Calculated properties

According to PET-OMat-S (machine-learned potential), MgZr2ScN (#123) (constrained to the ScZr2ZnN lattice) (remark: without LO-TO splitting) has a highest optical phonon frequency at Γ of 576 cm-1.

At the PBEsol level, Pb3Mg2S3Se2 (#166) (-2% biaxial strain parallel to (10-10)) (remark: without LO-TO splitting) shows a highest optical phonon frequency at Γ of 299 cm-1.

According to GAM, Ag2GeTe2S (#36) (remark: without LO-TO splitting) has a highest optical phonon frequency at Γ of 297 cm-1.

According to HSE06, KCsH2Br4 (#97) (remark: doubtful: two programs disagree under PBEsol; without LO-TO splitting) has a highest optical phonon frequency at Γ of 784 cm-1.